Computed values

orthorhombic CO2 (space group Cmce) | HISS (remark: doubtful: it includes the strain energy of another functional's geometry) | total-energy difference E − E_R-3c: -1.82 meV atom⁻¹
beta-Ga2O3 (space group C2/m) | SCAN (remark: doubtful: it includes the strain energy of another functional's geometry) | total-energy difference E − E_R-3c: -10.30 meV atom⁻¹